Simulation summary

GGA-PBEsol predicts that LuCuAl4Ge2 (R-3m) has a c33 of 160.3 GPa, a c44 of 61.71 GPa, an isotropic Poisson ratio (VRH) of 0.241, a longitudinal sound velocity v_l (polycrystalline) of 5.382 km/s, a transverse elastic wave velocity in the polycrystal of 3.146 km/s and a Debye temperature from elastic constants of 395.5 K. SevenNet-0 (machine-learned potential) gives FeCoAl (I4mm) (remark: doubtful: it relaxed to a cell whose proportions differ from the given one's by over 8%) a lowest ω_opt(Γ) (< 0 if imaginary) of 194.1 cm⁻¹. GGA-PBEsol predicts that SnMn4Se2Te3 (I-4m2) has an enthalpy of formation of 0.00 eV/atom. PET-OMat-S (machine-learned potential) gives Co6CdCu2Si3 (Cmmm) a Hill-averaged shear modulus G_H of 83.73 GPa, a Hill-averaged Young's modulus of 216.0 GPa, an isotropic Poisson ratio (VRH) of 0.290, a longitudinal sound velocity v_l (polycrystalline) of 5.913 km/s, a transverse elastic wave velocity in the polycrystal of 3.217 km/s and a Debye temperature from elastic constants of 472.2 K. r²SCAN gives VHf2TaSi4 (Pmmm) (at 3 GPa) a lattice parameter a of 3.631 Å, a b lattice parameter of 4.531 Å, a lattice constant c of 7.506 Å, a ρ of 9.430 g cm⁻³, a mean distance to the closest neighbouring atom of 2.576 Å and a minimum first-shell coordination distance d_min of V of 2.519 Å. r2SCAN-L predicts that W2RuNi (P4/mmm) has an enthalpy of formation of 0.03 eV/atom. SCAN predicts that SeS2 (R-3m) (remark: doubtful: it includes the strain energy of another functional's geometry) has an enthalpy of formation of 0.26 eV/atom. LAK predicts that Zr4PtCu (I422) (remark: doubtful: it includes the strain energy of another functional's geometry) has an enthalpy of formation of -0.45 eV/atom.